DFT results

* LuTa3O9 (lutetium tantalum oxide) (P2_1/m), -1.5% (100) biaxial strain: DFT-r2SCAN (remark: doubtful) direction-averaged hole mass mh (harmonic mean) 1.824 m_0
* Al (R-3c): PW91 electronic density of states near the Fermi level (within about 0.2 eV) 0.418 states/eV per atom
* ordered PbZr0.5Ti0.5O3 (P4/mmm): DFT (LDA) direction-averaged hole mass mh (harmonic mean) 0.389 m_0
* tetragonal ZnV2O4: DFT-r2SCAN total magnetic moment per atom 0.00 Bohr magnetons per atom
* Co4PtNi2Al (R-3m): PET-OMat-S (machine-learned potential) (remark: without LO-TO splitting) top zone-centre optical mode 389 cm^-1
* intermetallic Mg7V (Fm-3m): DFT-PBE (remark: not the ground state) average volume per atom 21.6 Å³/atom
* SnPb5C4Ge2 (P3m1): PET-MAD-S 1.6 (machine-learned potential) C11 84.87 GPa, C12 32.26 GPa, C13 11.54 GPa, C33 55.44 GPa, C44 -22.55 GPa
* Co4GeP (P-6m2): SevenNet-0 (machine-learned potential) C11 20.52 GPa, C12 458.6 GPa, C13 120.4 GPa, C33 290.6 GPa, C44 1.33 GPa
* MnAl2Te4 (manganese aluminum telluride) (Fmm2), -2.4% (001) biaxial strain: AM05+U total magnetic moment per atom 0.00 Bohr magnetons per atom
* Ru3AgS3 (ruthenium silver sulfide) (P6_3/m): PET-MAD-S 1.6 (machine-learned potential) C44 6.89 GPa, Poisson's ratio νH in the Hill approximation 0.361
* Al3PAs2 (P3m1), +1% (0001) biaxial strain: DFT-PBEsol strain energy per atom 2.199 meV atom⁻¹, average in-plane stress (σxx + σyy)/2 (tensile > 0) 1.623 GPa
* BaPbSn2O6 (barium lead tin oxide) (P4/mmm), under uniaxial strain of -3% in the [110] direction, other dimensions fixed: DFT-PBE strain energy per atom 11.36 meV atom⁻¹, applied uniaxial stress (σ > 0 for tension) -8.329 GPa